4H-SiC covered by amorphous B₀.₆Si₀.₄O₁.₄₆N₀.₁₆ by dielectric-dependent PBE0 (remark: a learned potential made the glass) => computed electronic band gap of the insulating layer 9.292 eV
InP covered by amorphous Hf₀.₆Y₀.₄O₁.₈ by dielectric-dependent PBE0 (remark: a learned potential made the glass; this method failed its lab check) => computed electronic band gap of the insulating layer 6.228 eV
Si covered by amorphous HfZnO₃ by dielectric-dependent PBE0 (remark: a learned potential made the glass; this method failed its lab check) => computed electronic band gap of the insulating layer 5.010 eV
InAs covered by amorphous La₀.₅Ta₀.₅O₁.₇₁N₀.₁₉ by dielectric-dependent PBE0 (remark: a learned potential made the glass; this method failed its lab check) => computed electronic band gap of the insulating layer 4.931 eV
Si covered by amorphous Al₀.₅Si₀.₅N₁.₁₇ by dielectric-dependent PBE0 (remark: a learned potential made the glass; this method failed its lab check) => computed electronic band gap of the insulating layer 4.263 eV
Ge covered by amorphous Al₀.₉P₀.₁O₁.₆ by dielectric-dependent PBE0 (remark: a learned potential made the glass; this method failed its lab check) => computed electronic band gap of the insulating layer 7.581 eV
GaN covered by amorphous In₀.₇Er₀.₃O₁.₅ by dielectric-dependent PBE0 (remark: a learned potential made the glass; 4f levels left out) => computed electronic band gap of the insulating layer 3.349 eV
amorphous In0.6Si0.4O1.7 on 4H-SiC by dielectric-dependent PBE0 (remark: a learned potential made the glass) => computed electronic band gap of the insulating layer 4.580 eV
InGaAs₂ covered by amorphous LaYO₃ by dielectric-dependent PBE0 (remark: a learned potential made the glass; this method failed its lab check) => computed electronic band gap of the insulating layer 5.386 eV
amorphous CaZrO3 on Ge by dielectric-dependent PBE0 (remark: a learned potential made the glass; this method failed its lab check) => computed electronic band gap of the insulating layer 5.852 eV
4H-SiC covered by amorphous Al₂Be₂O₅ by dielectric-dependent PBE0 (remark: a learned potential made the glass) => computed electronic band gap of the insulating layer 7.668 eV
4H-SiC covered by amorphous Si₀.₉Ta₀.₁O₁.₂₅N₀.₅₃ by dielectric-dependent PBE0 (remark: a learned potential made the glass) => computed electronic band gap of the insulating layer 6.522 eV
amorphous Nb2Sr2O7 on Si by dielectric-dependent PBE0 (remark: a learned potential made the glass; this method failed its lab check) => computed electronic band gap of the insulating layer 5.907 eV
GaN covered by amorphous Al₀.₉Sc₀.₁O₁.₅ by dielectric-dependent PBE0 (remark: a learned potential made the glass) => computed electronic band gap of the insulating layer 7.001 eV
amorphous Sm0.9Zr0.1O1.55 on 4H-SiC by dielectric-dependent PBE0 (remark: a learned potential made the glass; 4f levels left out) => computed electronic band gap of the insulating layer 5.273 eV
SiGe₃ covered by amorphous Hf₀.₉Mg₀.₁O₁.₉ by dielectric-dependent PBE0 (remark: a learned potential made the glass; this method failed its lab check) => computed electronic band gap of the insulating layer 5.992 eV